DFT results

Ag2 Ba3 C6 S4 in R-3m was studied in r2SCAN+rVV10, where its ρ equals 4.59 g cm⁻³, its E_hull (compound itself excluded from the hull) equals 63 meV per atom and its cohesion energy equals 5.72 eV/atom.
CuMn2O4 in Imma was studied in DFT (r2SCAN), where its ρ equals 5.49 g cm⁻³ and its E_hull (compound itself excluded from the hull) equals 8 meV per atom. Measurements on CuMn2O4 (Fd-3m) find a density of 5270 kg/m³.
Within DFT (PBE), Lu3 O6 Pr1 in P21/m is found to have a ρ of 9.17 g cm⁻³ and an E_hull (compound itself excluded from the hull) of 44 meV per atom.
Ti3Ru in Fm-3m was studied in DFT (PBEsol), where its ρ equals 6.75 g cm⁻³ and its density of states at the Fermi energy equals 1.38 per eV per atom.
Ba1 Br3 Tl1 in Pnma was studied in r2SCAN+rVV10, where its ρ equals 5.46 g cm⁻³, its E_hull (compound itself excluded from the hull) equals 34 meV per atom and its cohesion energy equals 3.69 eV/atom.
Within DFT (r2SCAN), Ir2MnGa in Fm-3m is found to have a ρ of 15.25 g cm⁻³, an E_hull (compound itself excluded from the hull) of -15 meV per atom, a cohesion energy of 5.58 eV/atom and a density of states at the Fermi energy of 0.43 per eV per atom.
silver metaphosphate in I4122 was studied in DFT (PBE), where its ρ equals 1.94 g cm⁻³, its E_hull (compound itself excluded from the hull) equals 43 meV per atom and its cohesion energy equals 4.56 eV/atom.
Within DFT (r2SCAN), Zn2NCl in R-3m is found to have a ρ of 5.57 g cm⁻³, an E_hull (compound itself excluded from the hull) of 266 meV per atom and a cohesion energy of 2.64 eV/atom.
rubidium tetrachloroaurate in C2/c was studied in DFT (r2SCAN), where its ρ equals 3.94 g cm⁻³, its E_hull (compound itself excluded from the hull) equals -96 meV per atom and its cohesion energy equals 2.70 eV/atom. Experimentally, it has a density of 4.02 g/cm³ (pycnometry).
Cs2 Mg1 Po4 Sn1 in I-42m was studied in r2SCAN+rVV10, where its ρ equals 6.32 g cm⁻³, its E_hull (compound itself excluded from the hull) equals -1 meV per atom and its cohesion energy equals 2.84 eV/atom.
Cs1 Pa1 S3 in Pnma was studied in r2SCAN+rVV10, where its ρ equals 4.92 g cm⁻³, its E_hull (compound itself excluded from the hull) equals 58 meV per atom and its cohesion energy equals 5.16 eV/atom.
Eu1 Ge2 Sc2 in I4/mmm was studied in DFT (PBE), where its ρ equals 5.41 g cm⁻³, its E_hull (compound itself excluded from the hull) equals 129 meV per atom, its cohesion energy equals 4.19 eV/atom and its density of states at the Fermi energy equals 0.95 per eV per atom.
Within DFT (PBE), lutetium carbodiimide in P6/mmm is found to have a ρ of 4.14 g cm⁻³ and a cohesion energy of 6.52 eV/atom.
Within DFT (r2SCAN), Fe1 Ge1 Pt1 in F-43m is found to have a ρ of 10.56 g cm⁻³, a cohesion energy of 4.99 eV/atom and a density of states at the Fermi energy of 0.671 per eV per atom.
B3 Co1 W3 in Cmcm was studied in DFT (r2SCAN), where its ρ equals 14.94 g cm⁻³, its E_hull (compound itself excluded from the hull) equals -12 meV per atom, its cohesion energy equals 7.17 eV/atom and its density of states at the Fermi energy equals 0.38 per eV per atom.
Within DFT (r2SCAN), GdPtGa in Pnma is found to have a ρ of 11.79 g cm⁻³, an E_hull (compound itself excluded from the hull) of -68 meV per atom, a cohesion energy of 5.33 eV/atom and a density of states at the Fermi energy of 0.52 per eV per atom.